Calculated properties

When CsGaSe₂-mC64(101̄) surface is calculated with r²SCAN, the specific surface energy is 0.31 J m⁻².

When Ag₂HgSnTe₂Se₂(201̄) surface (C2) is calculated with r2SCAN+rVV10 (remark: perhaps lowered by a distortion), the specific surface energy is 0.37 J m⁻².

When the (100) facet of hafnium tin selenide HfSnSe₃ (Pnma) is calculated with r2SCAN+rVV10, the specific surface energy is 0.30 J m⁻².

When intermetallic ScMo₃(310) surface (Fm3̄m) is calculated with r²SCAN, the specific surface energy is 2.14 J m⁻².

When the (010) surface of Ca9Lu2O12 (C2/m) is calculated with r²SCAN, the specific surface energy is 1.54 J m⁻².

We ran r²SCAN on the (100) facet of silver vanadium oxide Ag₃VO₄ (P4̄3n) and found that its specific surface energy is 0.48 J m⁻².

We ran r²SCAN on the (20-25) surface of Sc2Co3Ga (R-3m) and found that its specific surface energy is 2.00 J m⁻².

We ran r²SCAN on the (121) facet of scandium molybdenum oxide ScMoO₃ (Pnma) and found that its specific surface energy is 1.55 J m⁻².

When BeGaB₃O₇(110) surface (C2/m) is calculated with r²SCAN, the specific surface energy is 1.20 J m⁻².

We ran r²SCAN on NaCaBiMoO₆(110) surface (Pna2₁) and found that its specific surface energy is 0.40 J m⁻².

When intermetallic Pd₃PtInAl(010) surface (Pmn2₁) is calculated with r2SCAN+rVV10, the specific surface energy is 1.79 J m⁻².

We ran r²SCAN on the (101̄1) facet of molybdenum osmium boride MoOsB₄ (P6̄m2) and found that its specific surface energy is 3.04 J m⁻².

When the (001) surface of Ba4Hf2Nb4O13 (I4/mmm) is calculated with r²SCAN, the specific surface energy is 0.58 J m⁻².

When the (112) facet of barium magnesium iodide BaMgI₄ (I4₁/a) is calculated with r2SCAN+rVV10, the specific surface energy is 0.24 J m⁻².

We ran r2SCAN+rVV10 on the (12-32) surface of Y2RuTe2 (P-3m1) (remark: perhaps lowered by a distortion) and found that its specific surface energy is 0.46 J m⁻².

When intermetallic Sr₃Ca₃RhPd₂(213̄0) surface (P6̄2m) is calculated with r²SCAN, the specific surface energy is 0.56 J m⁻².

When the (110) facet of zinc gallium tin nitride ZnGa₂SnN₄ (I4̄2m) is calculated with r²SCAN, the specific surface energy is 1.84 J m⁻².

When the (100) surface of Si33C31 (Pm) is calculated with r²SCAN, the specific surface energy is 2.16 J m⁻².

When γ-Sr₃WO₆(001) surface is calculated with r²SCAN (remark: may be polar), the specific surface energy is 1.14 J m⁻².

When the (112) surface of LiCd8Be6AlTe16 (P-4) is calculated with r2SCAN+rVV10, the specific surface energy is 0.44 J m⁻².

When intermetallic Nb₁₀ZnAl₄(001) surface (I4/m) is calculated with r²SCAN, the specific surface energy is 2.13 J m⁻².

When TlV₈Se₁₄S₂(101) surface (Pm) is calculated with r²SCAN, the specific surface energy is 0.14 J m⁻².

When Cs₂Ba₄CuZn₄Ge₄Si₂₅(001) surface (I4̄) is calculated with r²SCAN, the specific surface energy is 0.93 J m⁻².

When the (112) facet of actinium copper silicide Ac₃Cu₄Si₄ (P4̄m2) is calculated with r²SCAN, the specific surface energy is 1.05 J m⁻².